Calculated properties

Formula; Space group; Functional; Result
CoAuSe₂Br₄; No. 5; r2SCAN+rVV10; "density 5.87 g/cm³; cohesive energy 2.79 eV/atom"
Na₃FeP₂; No. 72; r2SCAN; "largest atomic moment 3.12 μB; magnetisation 0.00 T; lead of parallel spins over the best other order -337.4 meV per magnetic atom"